Calculated properties

When the reaction Ru(EtCp)(dmpd)* → Ru(CH3C(CH)CHC(CH2)CH3)(EtCp)* + H* on Ru(0001) precovered with 1.3 dmpd per nm² (1.59 nm² cell, dmpd: 2,4-dimethylpentadienyl) is calculated with RPBE//rev-vdW-DF2 (remark: any barrier to entering the layer is left out), the energy of the transition state relative to the gas-phase reactant is 2.70 eV. We ran rev-vdW-DF2 on the elementary step SiH$_3$I* + * → SiH$_2$I* + H* on Mo(111) (remark: this method missed its lab check; it probably has a faster way to split; only an estimate, as no saddle converged; a reactant or product has no intact minimum) and found that its energy of the transition state relative to the gas-phase reactant is -2.22 eV.